Simulation summary

* beta-silicon nitride, interstitial Ir atom, charge +2, spin 1/2, about Ci symmetry, nucleus: Si with 4 N at 1.72 to 1.81 Å, 3.45 Å from the atom with the most spin, mean of 2 alike: PBEsol on HSE06 geometries local spin population from Voronoi analysis 0.000 electrons
* added helium atom in amorphous Ti37Al27C36, mean over cells, most stable site half filled in equilibrium with ideal He gas: RPBE on rescaled r²SCAN geometries (remark: not checked against measurements; a site's energy may be too low, if the glass itself settled; a cell of the glass isn't fully settled; a most stable site has a host atom moved to another place, and a lower one may have been missed; a learned potential made the glass) log₁₀(P_gas/1 bar) at T = 25 °C 32.7, log₁₀(P_gas/1 bar) at T = 100 °C 27.4, log₁₀(P_gas/1 bar) at T = 400 °C 17.9